* ordered AlSb0.5As0.5 in P-4m2, no. 115, Sn_Sb, chemically ordered alloy: DD-RSH-CAM (remark: not converged with the cell's size; spin-orbit coupling matters here, and is left out; this method missed its lab check) transition level above valence band (+1/0) 0.15 eV, transition level below conduction band (+1/0) 1.28 eV
* monoclinic ZrO2, Y_Zr, charge +1, spin 1, about C1 symmetry, nucleus: O with 2 Zr at 2.01 to 2.14 Å and 1 Y at 2.17 Å, 2.83 Å from the atom with the most spin: DFT-HSE06 (remark: a lower, rearranged state exists) net p spin on the atom (in its PAW sphere) 0.033 electrons